Calculated properties

formula & space group & case & functional & remark & isotropic ¹⁷O hyperfine coupling a [MHz] & axial ¹⁷O hyperfine coupling b (A∥ = a + 2b) [MHz] \\
\hline
α-Al2O3 & R-3c & Mg on Al's site next to Zn on Al's site, charge 0, spin 1, about C1 symmetry, nucleus: O with 3 Al at 1.85 to 1.98 Å and 1 Zn at 1.93 Å, 2.89 Å from the atom with the most spin & r²SCAN on HSE06 geometries & in a test radical the isotropic part was over 25% off the all-electron value & -14.1 & -13.3 \\